Computed values

substitutional Sc at the Ti site 0.8 Å below the Si/Ti-terminated TiSi(210) surface, axes b < c < a / BEEF-vdW on rescaled rev-vdW-DF2 geometries (remark: the same calculation in rev-vdW-DF2 missed its lab check on pure metals) / reaction energy ΔE for host + Sc(s) → Sc-substituted host + Ti(s): 0.00 eV / E_segr from a like site at 5.1 Å depth to this site (negative if exothermic): -0.23 eV